DFT results

amorphous In3GaZn2O8 with an amorphous Al2O3 overlayer, In atom (bonded to 4 O at 2.01 to 2.18 Å; 2.3 Å from the defect's centre; 1.1 Å into the amorphous In3GaZn2O8 from the interface) at an O vacancy (charge +2; 0.6 Å into the amorphous In3GaZn2O8 from the interface) in a stack by r²SCAN ΔSCF on HSE06 geometries (remark: atoms' shifts narrowly missed their lab check; one small model of the interface; includes a wider rearrangement of the stack; atoms move off their sites) => ΔEB(In 3d) referenced to the average line position inside the a-In3GaZn2O8 layer without the defect 0.99 eV
formation of IrO* and chd* from IrO(chd)* on the Ir(111) facet, chd: 1,3-cyclohexadiene by harmonic transition-state theory on rev-vdW-DF2 (remark: this method missed its lab check on barriers; an adsorbate's ring lies on the surface, and has nearly left its metal) => decadic logarithm of the forward rate coefficient in s⁻¹ at 200 °C -2.4, decadic logarithm of the forward rate coefficient in s⁻¹ at 300 °C 0.2, decadic logarithm of the forward rate coefficient in s⁻¹ at 400 °C 2.0
monoclinic HfO2 (P21/c), W on Hf's site next to Zr on Hf's site, charge +1, spin 1/2, about C1 symmetry, nucleus: Zr with 7 O at 2.04 to 2.29 Å, part of the defect, 3.45 Å from the atom with the most spin by HSE (remark: not checked against measurements) => e²qQ/h (⁹¹Zr) -29.3 MHz, η 0.42
MoO2Cl2 on Si-terminated tetragonal MoSi2(112) in the presence of preadsorbed iodine (5.6 × 10¹⁴ atoms/cm²), lateral cell area: 1.24 nm² by rev-vdW-DF2 (remark: the surface itself rearranges; the layer rearranges into a higher form than its reference, and a lower one may exist; the search may have missed a lower arrangement of the layer) => total net Bader charge summed over the adsorbate atoms -2.91 e, Δφ on adsorption 0.07 eV, wavenumber of the stiffest harmonic adsorbate mode 645 1/cm